Simulation summary

DFT-HSE06 gives a (110)-oriented tetragonal Hf4CN surface (space group I41md) (8.0 Å film) (remark: doubtful: it includes the strain energy of another functional's geometry) a surface formation energy of 2.64 J m⁻².
DFT-PBEsol gives the (10-11) surface of Mg2Rh3Ge2 (space group R-3m) (3.6 Å film) a surface formation energy of 1.66 J m⁻².
DFT-r2SCAN gives a (100)-oriented tetragonal Sr2Ca2Bi2S surface (space group I4/mmm) (7.8 Å film) a surface formation energy of 0.71 J m⁻².
optB88-vdW gives a (010)-oriented orthorhombic SrCa2Te3 surface (space group Immm) (16.1 Å film) (remark: doubtful: it includes the strain energy of another functional's geometry) a surface formation energy of 0.44 J m⁻².